DFT results

1. TiHf3Se4Te4 (P3m1, no. 156): DFT (LDA) density of states within about 0.4 eV of the Fermi energy 0.291 states/eV per atom
2. In2Al2GaSb5 (C2, no. 5): DFT-PBEsol calculated E_gap 0.44 eV
3. IrRhCo2 (Cm, no. 8): optB86b-vdW density of states within about 0.2 eV of the Fermi energy 1.451 states/eV per atom, mean Fermi velocity ⟨vF⟩ 3.099 10⁵ m/s, spin polarization around the Fermi energy -4.47 %, largest atomic spin magnetic moment 1.073 μ_B
4. Rh2Co4Ni (Imm2), -0.8% biaxial strain in the (100) plane: PET-OMat-S (machine-learned potential) cell volume per atom 11.8 Å³ per atom
5. perovskite BaZrS3 (Pnma): DFT-PBE effective mass of electrons 0.28 mₑ
6. BeZn3S4 (P3m1, no. 156): DFT (LDA) cell volume per atom 17.4 Å³ per atom
7. PtCoAl4 (P4/mmm): DFT (LDA) cell volume per atom 15.6 Å³ per atom
8. Mg2CdZnO4 (P4mm, no. 99): r2SCAN+D4 calculated minimum direct energy gap 2.774 eV